[r2SCAN, of the electrons alone, at long wavelengths] lithium zirconium tungsten oxide (Li2ZrWO6) (R3): optical birefringence = 0.009, refr. index = 2.182
[r2SCAN, of the electrons alone, at long wavelengths] Cu2CdSiSe4 (Pmn21): optical birefringence = 0.077, refr. index = 2.854
[HSE06, of the electrons alone, at long wavelengths] α-KHoW2O8: optical birefringence = 0.070, refr. index = 1.953
[r2SCANh, of the electrons alone, at long wavelengths] gallium titanium tantalum oxide (GaTiTaO6) (P42nm): optical birefringence = 0.134, refr. index = 2.255
[B3LYP, of the electrons alone, at long wavelengths] barium magnesium oxide (BaMgO2) (P3121): optical birefringence = 0.014, refr. index = 1.784
[r2SCAN0, of the electrons alone, at long wavelengths] double perovskite Ba2LuSbO6: optical birefringence = 0.000, refr. index = 1.916
[r2SCANh, of the electrons alone, at long wavelengths] erbium copper selenide (ErCuSe2) (P3m1): optical birefringence = 0.079, refr. index = 2.775
[HSEsol, of the electrons alone, at long wavelengths] silver cadmium aluminum telluride (AgCdAlTe3) (Cm): optical birefringence = 0.031, refr. index = 2.715
[HSE06, of the electrons alone, at long wavelengths] calcium tantalum oxide (Ca4Ta2O9) (P21/c): optical birefringence = 0.039, refr. index = 1.940
[r2SCAN, of the electrons alone, at long wavelengths] BaIn2O4 (Pnma): optical birefringence = 0.053, refr. index = 2.102
[HSE06, of the electrons alone, at long wavelengths] Dy12Ge5S28 (P1): optical birefringence = 0.037, refr. index = 2.567
[r2SCANh, of the electrons alone, at long wavelengths] lanthanum protactinium sulfide (LaPaS4) (R-3m): optical birefringence = 0.091, refr. index = 2.821
[HSE06, of the electrons alone, at long wavelengths] orthorhombic Ba2In2O5: optical birefringence = 0.062, refr. index = 1.963
[r2SCANh, of the electrons alone, at long wavelengths] defect chalcopyrite ZnAl2Te4: optical birefringence = 0.009, refr. index = 2.630
[PBE0, of the electrons alone, at long wavelengths] strontium gallium oxide (Sr2Ga6O11) (Pnnm): optical birefringence = 0.029, refr. index = 1.795